Calculated properties

With OFR2, we obtain for Hg substituting for Ga (HgGa) in GaInNb4B2 (P-6m2, No. 187) (1 in 4) an average DOS within approximately ±0.4 eV of the Fermi level of 0.364 states/eV per atom.

Calculations on a neutral C vacancy (VC) (site 3 of 4) in TiZr6C7 (R-3m, No. 166) (42-atom cell) with HSE06 yield an average DOS within approximately ±0.4 eV of the Fermi level of 0.109 states/eV per atom.

With r²SCAN, we obtain for Pd substituting for Fe (PdFe) (12-fold site) in epsilon-Al8Fe5 (1 in 10) an average DOS within approximately ±0.4 eV of the Fermi level of 0.387 states/eV per atom, a near-EF spin polarization of -38.70 %, a net μ_spin per cell of 14.9 μ_B and a largest on-site spin moment of 2.308 μ_B.

Calculations on Rb substituting for Ba (RbBa) in ordered Ba0.5Sr0.5Ge (Pmc21, No. 26) (1 in 8) with r²SCAN yield an average DOS within approximately ±0.4 eV of the Fermi level of 0.329 states/eV per atom.

Calculations on a neutral native P interstitial (P_i) in HfNiP2 (P4/nmm, No. 129) (32-atom cell) with r²SCAN (remark: doubtful: the average over energy may be far from the value at the Fermi level itself, and can even change the other way) yield an average DOS within approximately ±0.4 eV of the Fermi level of 0.373 states/eV per atom.

Calculations on a neutral Mg vacancy (VMg) (site 3 of 3) in ordered Mg0.875Zn0.125 (P3m1, No. 156) (72-atom cell) with AM05 yield an average DOS within approximately ±0.4 eV of the Fermi level of 0.368 states/eV per atom.

With HSE06, we obtain for Sn substituting for Ga (14-fold site) in YPd4Ga8 (I4/mmm) (3.12% Sn) an average DOS within approximately ±0.4 eV of the Fermi level of 0.274 states/eV per atom.

Calculations on a neutral Al vacancy in LaMn2Al2C (P4/mmm) (24-atom cell) with SCAN+rVV10 (remark: doubtful: the result may owe much to the strain of another method's geometry) yield an average DOS within approximately ±0.4 eV of the Fermi level of 0.542 states/eV per atom, a near-EF spin polarization of 14.14 %, a net μ_spin per cell of 20.36 μ_B and a largest on-site spin moment of 2.971 μ_B.

With r²SCAN, we obtain for Bi2InSc3O4 (Amm2, No. 38) an average DOS within approximately ±0.4 eV of the Fermi level of 0.135 states/eV per atom.

With HSE06, we obtain for Mn substituting for Cr (MnCr) in Al2CrZr3C2 (P3m1, No. 156) (1 in 4) an average DOS within approximately ±0.4 eV of the Fermi level of 0.272 states/eV per atom, a near-EF spin polarization of 5.75 %, a net μ_spin per cell of 8.827 μ_B and a largest on-site spin moment of 3.498 μ_B.

Calculations on Co substituting for Cr (CoCr) in CrHf2N3 (P-3m1, No. 164) (1 in 8) with SCAN+rVV10 yield an average DOS within approximately ±0.4 eV of the Fermi level of 0.236 states/eV per atom, a near-EF spin polarization of -32.65 %, a net μ_spin per cell of 17.2 μ_B and a largest on-site spin moment of 2.405 μ_B.

Calculations on a neutral native Ti interstitial (Ti_i) in Ti2Hf2N3 (P-1, No. 2) (35-atom cell) with r²SCAN yield an average DOS within approximately ±0.4 eV of the Fermi level of 0.413 states/eV per atom.

With r²SCAN+D4, we obtain for Al7Ag2CaSr2 (C2/m, No. 12) an average DOS within approximately ±0.4 eV of the Fermi level of 0.380 states/eV per atom.

Calculations on Mo substituting for Ta (MoTa) (site 1 of 3) in Nb2Ta3TiC3 (P3m1, No. 156) (1 in 12) with GGA-PBEsol yield an average DOS within approximately ±0.4 eV of the Fermi level of 0.515 states/eV per atom.

With r²SCAN, we obtain for a sheet of WOF3 an average DOS within approximately ±0.4 eV of the Fermi level of 0.549 states/eV per atom.

With r²SCAN, we obtain for a neutral Co-on-Ti antisite (CoTi) in Co4Ir2TaTi (Pmm2, No. 25) (32-atom cell) an average DOS within approximately ±0.4 eV of the Fermi level of 0.752 states/eV per atom, a near-EF spin polarization of -52.98 %, a net μ_spin per cell of 21.48 μ_B and a largest on-site spin moment of 2.178 μ_B.

With vdW-DF2, we obtain for a neutral Sc vacancy in Mg7Sc (I4/mmm) (72-atom cell) an average DOS within approximately ±0.4 eV of the Fermi level of 0.577 states/eV per atom.

Calculations on SnNiHf4 (P4/mcc, No. 124) with r²SCAN yield an average DOS within approximately ±0.4 eV of the Fermi level of 0.996 states/eV per atom.

With optPBE-vdW, we obtain for Mn4Fe2GeSi (P-4m2) (remark: doubtful) an average DOS within approximately ±0.4 eV of the Fermi level of 0.702 states/eV per atom, a near-EF spin polarization of 65.50 % and a largest on-site spin moment of 2.633 μ_B.

Calculations on a neutral Sr vacancy (VSr) (next to 2 Ga and 5 Pt) in GaPt3Sr4 (Pmm2, No. 25) (32-atom cell) with GGA-PBEsol yield an average DOS within approximately ±0.4 eV of the Fermi level of 0.461 states/eV per atom.

Calculations on As substituting for S (AsS) (site 1 of 4) in Hf4S4Se3Te (P3m1, No. 156) (1 in 12) with rVV10 yield an average DOS within approximately ±0.4 eV of the Fermi level of 0.223 states/eV per atom.

Calculations on a neutral Ir-on-Cu antisite (IrCu) in Zn5CuIr2 (I4/mmm, No. 139) (32-atom cell) with HSE06 yield an average DOS within approximately ±0.4 eV of the Fermi level of 0.243 states/eV per atom.

With N12, we obtain for Zr4Hf2CN5 (Pmmm, No. 47) an average DOS within approximately ±0.4 eV of the Fermi level of 0.315 states/eV per atom.

Calculations on a neutral Sc vacancy (VSc) (next to 8 Ag and 6 Sc) in Ag3Sc3Mg2 (C2/m, No. 12) (32-atom cell) with HSE06 yield an average DOS within approximately ±0.4 eV of the Fermi level of 0.562 states/eV per atom.